Simulation summary

| Compound | Space group | Case | Theory | Result |
|---|---|---|---|---|
| rhombohedral CaAuZn2 | R3m | - | r²SCAN | resistivity times mean free path, ρλ (in the basal plane) 9.292 10⁻¹⁶ Ω m²; resistivity times mean free path, ρλ (along c) 17.96 10⁻¹⁶ Ω m² |
| 3C-Ag | - | +0.8% uniaxial strain along [111] | SCAN | resistivity times mean free path, ρλ (in the basal plane) 8.434 10⁻¹⁶ Ω m²; resistivity times mean free path, ρλ (along c) 8.473 10⁻¹⁶ Ω m²; energy relative to the unstrained cell 0.257 meV/atom; uniaxial stress, positive in tension 0.865 GPa |
| tetragonal Au3In | P4/mmm | - | r²SCAN | resistivity times mean free path, ρλ (in the basal plane) 8.726 10⁻¹⁶ Ω m²; resistivity times mean free path, ρλ (along c) 9.470 10⁻¹⁶ Ω m² |
| tetragonal Mo3W2Al | P4/mmm | - | GGA-PBEsol | resistivity times mean free path, ρλ (in the basal plane) 7.733 10⁻¹⁶ Ω m²; resistivity times mean free path, ρλ (along c) 19.07 10⁻¹⁶ Ω m²; Poisson's ratio (Hill average) 0.323; longitudinal speed of sound in a polycrystal 5.507 km/s; transverse speed of sound in a polycrystal 2.816 km/s; elastic Debye temperature 377.9 K |